Computed values

At the GW (G0W0 from HSE06) level, CuAu-ordered InCuS$_2$ (+0.8% biaxial strain in the (001) plane) shows an E$_{onset}$ (α = 10 μm⁻¹) of 2.353 eV, a reflectivity R(λ = 589 nm) of 23.43 %, an index of refraction at 589 nm of 2.821, an absorption index k at 589 nm of 0.369, an index of refraction at 193 nm of 2.551 and an absorption index k at 193 nm of 1.507. When unstrained InCuS2 (chalcopyrite, I-42d) is measured, the refractive index is 2.6. According to r2SCANh, 4H-Ge (+3% shear strain between [11-20] and [1-100]) has an E$_{onset}$ (α = 10 μm⁻¹) of 2.139 eV, an absorption index k at 589 nm of 0.431, an index of refraction at 193 nm of 1.288 and an absorption index k at 193 nm of 2.962. Experiment gives unstrained Ge (Fd-3m) a refractive index of 4 (rounded). At the HSE06 level, Na2HgSiSSe3 (Cm) (on the lattice of Ag2HgSiSSe3) shows an E$_{onset}$ (α = 10 μm⁻¹) of 2.948 eV, a reflectivity R(λ = 589 nm) of 18.18 %, an index of refraction at 589 nm of 2.487, an absorption index k at 589 nm of 0.001, an index of refraction at 193 nm of 2.312 and an absorption index k at 193 nm of 1.036. At the DSH level, TlSbF$_8$ (Amm2) shows an E$_{onset}$ (α = 10 μm⁻¹) of 7.180 eV, a reflectivity R(λ = 589 nm) of 3.530 %, an index of refraction at 589 nm of 1.463, an absorption index k at 589 nm of 0.000, an index of refraction at 193 nm of 1.640 and an absorption index k at 193 nm of 0.031. According to HSE12s, SbN$_9$ (R-3) (at 1 GPa) has an E$_{onset}$ (α = 10 μm⁻¹) of 4.532 eV, a reflectivity R(λ = 589 nm) of 14.44 %, an index of refraction at 589 nm of 2.226, an absorption index k at 589 nm of 0.000, an index of refraction at 193 nm of 2.082 and an absorption index k at 193 nm of 1.248. At the PBEsol level, stannite ZnCu$_2$SiS$_4$ (I-42m) (-0.8% biaxial strain in the (110) plane) shows an E$_{onset}$ (α = 10 μm⁻¹) of 2.571 eV, a reflectivity R(λ = 589 nm) of 27.80 %, an index of refraction at 589 nm of 3.220, an absorption index k at 589 nm of 0.176, an index of refraction at 193 nm of 2.478 and an absorption index k at 193 nm of 1.789. According to HSE06, ordered Ga$_{0.375}$Al$_{0.625}$P$_{0.125}$As$_{0.875}$ (Pm) (on the lattice of In3Al5PAs7) has an E$_{onset}$ (α = 10 μm⁻¹) of 2.665 eV, a reflectivity R(λ = 589 nm) of 30.66 %, an index of refraction at 589 nm of 3.474, an absorption index k at 589 nm of 0.148, an index of refraction at 193 nm of 1.587 and an absorption index k at 193 nm of 2.820. At the r²SCAN level, tetragonal SnSrO$_3$ (at 6 GPa) shows an E$_{onset}$ (α = 10 μm⁻¹) of 4.492 eV, a reflectivity R(λ = 589 nm) of 10.89 %, an index of refraction at 589 nm of 1.985, an absorption index k at 589 nm of 0.000, an index of refraction at 193 nm of 2.274 and an absorption index k at 193 nm of 0.271. At the PBEsol level, ordered SrHf$_{0.5}$Ti$_{0.5}$O$_3$ (P4/mmm) (at 5 GPa) shows an E$_{onset}$ (α = 10 μm⁻¹) of 3.228 eV, a reflectivity R(λ = 589 nm) of 18.24 %, an index of refraction at 589 nm of 2.491, an absorption index k at 589 nm of 0.003, an index of refraction at 193 nm of 2.583 and an absorption index k at 193 nm of 0.897. According to sX-LDA, BaSiF$_6$ (R-3) (on the lattice of SrSiF6) has an E$_{onset}$ (α = 10 μm⁻¹) of 10.97 eV, a reflectivity R(λ = 589 nm) of 3.048 %, an index of refraction at 589 nm of 1.423, an absorption index k at 589 nm of 0.000, an index of refraction at 193 nm of 1.477 and an absorption index k at 193 nm of 0.000. At the DD-r2SCANH level, PbBi$_2$SrO$_6$ (R3) (on the lattice of SrBi2TiO6) shows an E$_{onset}$ (α = 10 μm⁻¹) of 3.514 eV, a reflectivity R(λ = 589 nm) of 16.21 %, an index of refraction at 589 nm of 2.348, an absorption index k at 589 nm of 0.000, an index of refraction at 193 nm of 2.562 and an absorption index k at 193 nm of 0.804. At the PBE0 level, B$_3$N$_2$P (Fmm2) (at 3 GPa) shows an E$_{onset}$ (α = 10 μm⁻¹) of 3.908 eV, a reflectivity R(λ = 589 nm) of 18.33 %, an index of refraction at 589 nm of 2.497, an absorption index k at 589 nm of 0.001, an index of refraction at 193 nm of 1.857 and an absorption index k at 193 nm of 0.853. According to PBEsol, AgY$_5$Se$_8$ (I-4) (+3.38% shear strain between [001] and [100]) has an E$_{onset}$ (α = 10 μm⁻¹) of 1.985 eV, a reflectivity R(λ = 589 nm) of 39.63 %, an index of refraction at 589 nm of 4.296, an absorption index k at 589 nm of 0.644, an index of refraction at 193 nm of 1.780 and an absorption index k at 193 nm of 2.249. At the HSE06 level, NaBrF$_2$ (R-3m) (-2.4% biaxial strain in the (0001) plane) shows an E$_{onset}$ (α = 10 μm⁻¹) of 6.692 eV, a reflectivity R(λ = 589 nm) of 4.887 %, an index of refraction at 589 nm of 1.568, an absorption index k at 589 nm of 0.000, an index of refraction at 193 nm of 1.997 and an absorption index k at 193 nm of 0.035. According to evGW0@r2SCAN, BaSrLaBiO6 (Cm) has an E$_{onset}$ (α = 10 μm⁻¹) of 4.908 eV, a reflectivity R(λ = 589 nm) of 10.88 %, an index of refraction at 589 nm of 1.984, an absorption index k at 589 nm of 0.000, an index of refraction at 193 nm of 1.922 and an absorption index k at 193 nm of 0.108. According to rMGGAC, AlAsSiS (P3m1) (-0.5% biaxial strain in the (0001) plane) has an E$_{onset}$ (α = 10 μm⁻¹) of 3.193 eV, a reflectivity R(λ = 589 nm) of 22.56 %, an index of refraction at 589 nm of 2.809, an absorption index k at 589 nm of 0.000, an index of refraction at 193 nm of 2.099 and an absorption index k at 193 nm of 1.770. According to rev-vdW-DF2, AuF$_3$ (C2/m) (remark: doubtful: it relaxed to a cell whose proportions differ from the given one's by over 8%) has an E$_{onset}$ (α = 10 μm⁻¹) of 4.424 eV, a reflectivity R(λ = 589 nm) of 11.57 %, an index of refraction at 589 nm of 2.006, an absorption index k at 589 nm of 0.194, an index of refraction at 193 nm of 0.810 and an absorption index k at 193 nm of 0.814. According to LAK, ordered MgTiIrIn$_{0.5}$Al$_{0.5}$ (P-4m2) (-0.5% biaxial strain in the (001) plane) has an E$_{onset}$ (α = 10 μm⁻¹) of 1.590 eV, a reflectivity R(λ = 589 nm) of 56.74 %, an index of refraction at 589 nm of 5.837, an absorption index k at 589 nm of 2.689, an index of refraction at 193 nm of 1.456 and an absorption index k at 193 nm of 2.451. According to r2SCAN+D3(BJ), Zr$_2$TiS$_5$Se (Cm) (-2.25% biaxial strain in the (001) plane, other dimensions held) has an E$_{onset}$ (α = 10 μm⁻¹) of 1.438 eV, a reflectivity R(λ = 589 nm) of 40.53 %, an index of refraction at 589 nm of 3.585, an absorption index k at 589 nm of 1.758, an index of refraction at 193 nm of 1.994 and an absorption index k at 193 nm of 1.930. At the HSEsol level, AlCuS$_2$ (Fdd2) shows an E$_{onset}$ (α = 10 μm⁻¹) of 4.151 eV, a reflectivity R(λ = 589 nm) of 17.98 %, an index of refraction at 589 nm of 2.473, an absorption index k at 589 nm of 0.000, an index of refraction at 193 nm of 2.273 and an absorption index k at 193 nm of 0.988. Experiment gives AlCuS2 (chalcopyrite, I-42d) a refractive index of 2.4. According to HSE06, ZnSnSi$_2$O$_6$ (R3) has an E$_{onset}$ (α = 10 μm⁻¹) of 4.081 eV, a reflectivity R(λ = 589 nm) of 9.658 %, an index of refraction at 589 nm of 1.902, an absorption index k at 589 nm of 0.000, an index of refraction at 193 nm of 1.899 and an absorption index k at 193 nm of 0.838. According to mTASK, zinc-blende MgSe (+1.5% biaxial strain in the (001) plane) has an E$_{onset}$ (α = 10 μm⁻¹) of 6.677 eV, a reflectivity R(λ = 589 nm) of 8.606 %, an index of refraction at 589 nm of 1.830, an absorption index k at 589 nm of 0.000, an index of refraction at 193 nm of 2.433 and an absorption index k at 193 nm of 0.120. As measured, unstrained MgSe (phase not stated) has a refractive index of 2.44 (at 589 nm). According to PBE0, SeO2 (Pmc21) has an E$_{onset}$ (α = 10 μm⁻¹) of 6.306 eV, a reflectivity R(λ = 589 nm) of 10.58 %, an index of refraction at 589 nm of 1.964, an absorption index k at 589 nm of 0.000, an index of refraction at 193 nm of 3.164 and an absorption index k at 193 nm of 0.355. As measured, SeO2 (P42/mbc) has a refractive index of 1.76 (at 589 nm). According to r2SCAN+D3(BJ), BiAsSb$_2$S$_3$Te$_3$ (Pm) (remark: doubtful) has an E$_{onset}$ (α = 10 μm⁻¹) of 1.125 eV.